Crystal & Symmetry & System & Theory & Remark & Result \\
\hline
O dangling bond (backed by one Si) with added H near the interface of SiO2 on Si(111) (model 2) & - & 0.7 Å from interface 2 on the amorphous SiO$_2$ side & HSE06 & one site in one model & net spin moment of the cell at charge 0 0.00 μ_B \\
α-quartz SiO2 & P3221 & P on Si's site next to Zr on Si's site, charge 0, spin 1/2, about C1 symmetry, nucleus: P with 4 O at 1.58 to 1.73 Å, part of the defect and with the most spin & DD-PBE0 on HSE06 geometries & this charge is never the stable one; the isotropic part lacks core polarization & isotropic component of the phosphorus-31 hyperfine tensor 3424 MHz; dipolar ³¹P hyperfine coupling T (A∥ = A$_{iso}$ + 2T) 158 MHz \\
SH/H-terminated Ge(100)-(2×1) (one of each per dimer, all SH on the same side of the dimer row) & - & band of the torsion of SH bonded to Ge (one mode per cell) at the reacting site after the step S-H* + Hf(NMe2)4 → S-Hf(NMe2)3* + HNMe2, in-plane cell area of 1.3 nm² & PBEsol & not checked against measurements; the product may have lower forms & infrared intensity per cell for polarization perpendicular to the surface 5.5 km/mol \\
CoCl$_2$* → CoCl* + Cl* on CoSi$_2$(111), Si-terminated, 5.4 CH$_3$ nm⁻² precoverage & - & in-plane cell area 1.12 nm² & r2SCAN+rVV10//rev-vdW-DF2 & the same calculation in rev-vdW-DF2 missed its lab check on clean surfaces' barriers; the surface itself rearranges; the layer rearranges into a lower form than its reference; the saddle has no imaginary mode on a rigid slab & transition-state energy relative to the adsorbed reactant 0.55 eV; reverse E$_a$ relative to isolated adsorbed products 0.79 eV \\
ZrN (zirconium(III) nitride) & No. 225 & sulfur at an interstitial site (S$_{i}$), energetically preferred kick-out site, S on the N site with the N atom pushed off-lattice, S coordinated by 6 Zr & r2SCAN & rough, from a coarse k-mesh & relaxation volume 24.0 Å3 \\
HCOOH(a) → CHOH(a) + O(a) on Ru(0001) precovered with 0.6 p-cymene/nm² & - & 1.59 nm² cell, cymene: p-cymene & RPBE//rev-vdW-DF2 & any barrier to entering the layer is left out & transition-state level on the energy profile, with the gas-phase reactant as zero 0.72 eV \\
zinc-blende cadmium(II) telluride & No. 216 & tellurium interstitial (Te$_{i}$), M$_{tot}$ = 1 μ_B at q = +1, M$_{tot}$ = 0 μ_B at q = 0 & HISS & other motions may carry the capture; such barriers missed their lab check, and real ones can be far lower & Marcus barrier for electron capture in charge state +1 1.01 eV \\
rutile titanium(IV) oxide & - & aluminum-for-titanium substitution (Al$_{Ti}$), M$_{tot}$ = 2 μ_B at q = +1, M$_{tot}$ = 1 μ_B at q = 0 & DD-r2SCAN & depends on the cell's size; such values missed their lab check & effective phonon energy at charge +1, +1/0 configuration coordinate 28 meV; relaxation energy in charge state 0, from the equilibrium geometry of charge state +1 1.40 eV; mean number of phonons emitted (Huang–Rhys factor) on relaxing in charge state 0 from the charge +1 geometry 39; effective phonon energy at charge 0, +1/0 configuration coordinate 32 meV \\
diffusion of the pair of substitutional As and a vacancy on Si sites along the Σ5 (001) twist grain boundary in diamond-cubic Si & - & charge 0 & DD-PBE0 & not checked against measurements & migration barrier along [$\bar{1}$30] 2.38 eV \\
wurtzite ZnO with Zr on 2.08% of the cation sites and compensating vacancies on 2.08% of the cation sites & - & stress-free, one quasi-random Zn46ZrO48 cell, uniform polarization reversal through the layered hexagonal structure & r2SCAN & the same calculation in r2SCAN+rVV10 missed its lab check; real films switch at far lower fields & E$_c$,int from the path's maximum slope, forward direction 15.1 MV/cm; intrinsic coercive field for backward switching, from the steepest slope of the energy path 16.2 MV/cm \\
(001) silicon with Hf$_{0.5}$Zr$_{0.5}$O$_2$ over an interlayer of SiO$_2$ & - & Si atom (bonded to 3 O at 1.62 to 1.66 Å and 1 Si at 2.49 Å; 1.5 Å from the defect's centre; 0.5 Å into the amorphous SiO2 from the SiO2/Hf0.5Zr0.5O2 interface nearest the channel's lower face) at an O vacancy (charge 0; 1.7 Å into the amorphous SiO2 from the SiO2/Hf0.5Zr0.5O2 interface nearest the channel's lower face) in a stack & HSE06 ΔSCF & atoms' shifts narrowly missed their lab check; one small model of the interface; the frozen core made Si's shifts 12% too large in test molecules; includes this model's interface dipole & Si 2p binding energy minus its mean over interior atoms of the silicon without the defect 3.04 eV \\
single layer of SnS-type SnSe & - & in a form that is relaxed from a start with the two planes slid opposite ways, and the metals close together between the chalcogens, on the polar form's lattice & r2SCAN & not checked against measurements & energy relative to the polar phase 177.47 meV per 4-atom cell \\
reaction Al(Me-amd)(C2H5)* → Al(C2H5)* + Me-amd* on Al/Cu-terminated θ-CuAl2(101) & - & Me-amd: N,N'-dimethylacetamidinate & harmonic transition-state theory on optB88-vdW//rev-vdW-DF2 & the same calculation in rev-vdW-DF2 missed its lab check on barriers; DFT didn't follow the whole path & log10(k$_1$/s⁻¹), forward step, T = 200 °C 4.9; log10(k$_1$/s⁻¹), forward step, T = 300 °C 6.3; log10(k$_1$/s⁻¹), forward step, T = 400 °C 7.2; common logarithm of the rate constant of the back reaction in s⁻¹ per site, at 300 °C and unit coverages 9.7 \\
F interstitial in amorphous In-Ga-Zn-O (In:Ga:Zn = 2:3:1) & - & - & DD-PBE0 & a learned potential made the glass; not checked against measurements; a lower hop is often missed; one hop doesn't show how mobile it is & σ over sites of the minimum single-hop migration barrier, F at q = -1 0.39 eV \\
dangling bond on a Ga atom bonded to three N, with Br added, near the interface of Si$_3$N$_4$ on the polar orientations of GaN & - & 0.6 Å deep in GaN, interface 1, Ga-face (0001) GaN/Si$_3$N$_4$ & HSE06 & one site in one model; the defect moves or rebonds away from this site; the site was built around H, so may be tight; a lower structure may be missing; the passivant also bonds to other atoms; not checked against measurements & bromine binding energy referenced to the isolated atom in the n-type limit (Fermi energy at the CBM of GaN, positive if favorable) 1.05 eV \\
InGaZnO$_4$ (amorphous) & - & O atom (bonded to 1 In, 1 Ga and 1 Zn; 2.48 Å from the defect) at interstitial H (charge -1; as H on metal; nearest metals In at 1.8 Å, In at 2.2 Å, Zn at 2.4 Å, Ga at 3.1 Å and Ga at 3.3 Å) & LAK on r2SCAN geometries & such values missed their lab check; a learned potential made the glass; usually not the lowest form at this charge; includes a lasting rearrangement of the glass & electric quadrupole coupling constant C_Q of the O-17 nucleus 4.54 MHz \\
ferroelectric Pca2_1 HfO$_2$(001) film sandwiched between Mo(110) electrodes under short-circuit conditions & - & 8 cation planes (abrupt, single domain), bcc molybdenum strained to the film, P with respect to cubic fluorite, 1/2 O vacancy and 1/2 N addition per outermost cation at the top interface, P pointing toward the top interface & PBEsol with a finer k-mesh on r2SCAN+rVV10 geometries & the same calculation in HSE06 missed its lab check & φ$_{Bn}$ at the interface where P points from the electrode into the film 1.58 eV; n-type Schottky barrier with polarisation pointing towards the interface 1.31 eV; φ$_{Bp}$ at the interface where P points from the electrode into the film 2.80 eV; Φ$_p$ (P pointing toward the interface) 3.06 eV \\
bare cubic TaN(100), distorted & - & O atom (bonded to H, and to Ta of the surface) of intact adsorbed OH, coverage 0.65 per nm² & PBEsol ΔSCF on r2SCAN+rVV10 geometries & not checked against measurements; the thin slab distorts; the surface is metastable, as it has a lower form; the slab is probably too thin, so it may be 0.4 eV off & shift in O 1s core ionisation energy (binding energy plus adsorbate-free surface work function) relative to oxygen attached to 2 H in H$_2$O gas -5.02 eV \\
CuAu-I ordered In$_{0.5}$Ga$_{0.5}$As & No. 115 & silver-for-gallium substitution (Ag$_{Ga}$), alloy with ordered site occupancies, energetically preferred defect structure taken separately for each charge & HSE06 & the spin is unsure; not checked against measurements & acceptor ionization energy (-/0) 0.14 eV; pressure coefficient of ε(0/-1) − E$_V$ 6 meV/GPa; d[E$_C$ − ε(0/-1)]/dP 98 meV/GPa \\
rhombohedral moly disulfide & - & palladium-for-molybdenum substitution (Pd$_{Mo}$) & r2SCAN+rVV10 with HSE06 band edges & a lower state may be missing; such peaks were too low in GaN & emission peak energy for radiative electron capture in charge state 0 0.75 eV \\
(0001)-oriented beta-Si$_3$N$_4$ with surface concentrations of 6.0 NH$_2$/nm2 and 6.0 NH/nm2 & - & reaction N-SiHCl2* + NH2 → N-SiCl2* + NH3 (hydrogen abstraction by a radical; following N-H* + SiHCl3 → N-SiHCl2* + HCl; the grafted Si is bonded to one NH of the surface), in-plane supercell area of 1.50 nm² & HSE06-D3(BJ)//r2SCAN+rVV10 with a CCSD(T) cluster correction & not checked against measurements; no other adsorption site was searched & pre-reaction adsorption energy (negative = energetically favorable) -0.21 eV \\
wurtzite aluminium nitride & - & mercury-for-aluminum substitution (Hg$_{Al}$), charge 0, spin 1/2, about C3v symmetry, nucleus: Al with 4 N at 1.89 to 1.90 Å, 2.78 Å from the atom with the most spin & DD-PBE0 on HSE06 geometries & the isotropic part lacks core polarization & isotropic hyperfine parameter a for ²⁷Al 3.66 MHz; ²⁷Al anisotropic hyperfine constant b (A∥ = a + 2b) 0.33 MHz \\
rhombohedral lanthanum aluminium oxide & - & nitrogen-for-oxygen substitution (N$_{O}$), net magnetization 0 μB (q = +3), 1 μB (q = +2), metastable geometry for q = +3 & HISS & a lower electronic state was found; one charge is never the lowest (negative U); such values missed their lab check & relaxation energy in charge state +3, from the equilibrium geometry of charge state +2 1.88 eV \\
CH$_3$O-precovered (8.6 nm⁻²), Al-terminated Al$_3$Ta(110) with adsorbed Al(C$_2$H$_5$)$_3$ & - & in-plane cell area 1.4 nm² & rev-vdW-DF2 & the layer has a lower arrangement that the search missed & net charge of the adsorbed species by Bader analysis 0.00 e; ΔΦ$_{ads}$ 0.11 eV; largest harmonic frequency of the adsorbed species 2987 cm⁻¹ \\
amorphous In-Ga-Zn oxide (In:Ga:Zn = 1:4:1) & - & Zn atom (bonded to 4 O at 1.88 to 2.16 Å), defect-free, quenched sample 5 & r2SCAN & such values missed their lab check; a learned potential made the glass & QCC C_Q for Zn-67 28.9 MHz; electric field gradient asymmetry parameter 0.78 \\
Ti3SiC2 & P63/mmc & Ir on Ti's site, the lowest of the inequivalent sites & r2SCAN & - & q$_{Bader}$(Ir) -0.44 e; μ(Ir) 0 μ_B; relaxation volume -3.3 Å3; d$_{min}$(Ir-C) 2.18 angstrom; d$_{min}$(Ir-Si) 2.53 angstrom \\
anatase TiO$_2$ (101) (bulk I41/amd, free-standing slab, 6 cation layers) & - & (2×1) surface supercell, unpassivated, 2 Sc_Ti + 1 V_O per 39 Å², dopants in the top cation layer & one-shot HSE06 on r2SCAN+rVV10 orbitals and geometries & not checked against measurements; one-shot gaps come out too wide in this compound; the k-mesh can miss a band edge & depth of the conduction band minimum below the vacuum level of the face near the dopants 3.58 eV; χ (surface far from the dopants) 4.24 eV; calculated E$_g$ (counting any surface states) 4.13 eV \\
amorphous InZnO_x (In/Zn = 5/1) & - & In atom (bonded to 6 O; 3.09 Å from the defect) at interstitial H (charge +1; as a hydroxyl; nearest metals In at 2.6 Å, In at 2.6 Å, In at 2.6 Å, In at 2.8 Å and Zn at 2.8 Å) & HSE06 on r2SCAN geometries & such values missed their lab check, which had only other elements; a learned potential made the glass; includes a lasting rearrangement of the glass & C_Q (e²qQ/h) of ¹¹⁵In -158 MHz \\
CdI2-type hafnium(IV) sulfide & - & bismuth-for-hafnium substitution (Bi$_{Hf}$) & r2SCAN+rVV10 & - & bismuth Bader net charge at a total defect charge of -1 1.38 e \\
Si$_4$O$_5$N$_2$ on (001)-oriented Si & - & O atom (bonded to 2 Si at 1.62 to 1.67 Å with an angle of 129°; 1.9 Å from the defect's centre; 5.2 Å into the amorphous Si4O5N2 from the other interface) at a Si dangling bond (backed by two N and one O) with added F (charge 0; 4.1 Å into the amorphous Si4O5N2 from the interface) in a stack & HSE06 ΔSCF & atoms' shifts narrowly missed their lab check; one small model of the interface & O 1s XPS peak shift toward higher binding energy from the average position inside the amorphous Si$_4$O$_5$N$_2$ before the defect is introduced 0.56 eV \\
dissociation of adsorbed SiH$_4$ into adsorbed SiH$_3$ and H on N(CH$_3$)$_2$-precovered Mo(110) (2.7 N(CH$_3$)$_2$ per nm²) & - & in-plane cell area 1.12 nm² & RPBE//rev-vdW-DF2 & an adsorbed state may be short-lived; it may split as it lands & transition-state energy relative to the adsorbed reactant 0.02 eV \\
gaseous SeMePh & - & name: methyl(phenyl)selenium & ωB97M-V//ωB97X-D3(BJ) & the ion is at best metastable & Se(4p) character of the attached electron's orbital after anion fragmentation 80 %; C(2p) character of the attached electron's orbital after anion fragmentation 19 %; excess-electron orbital RMS radius, dissociated anion 2.1 angstrom \\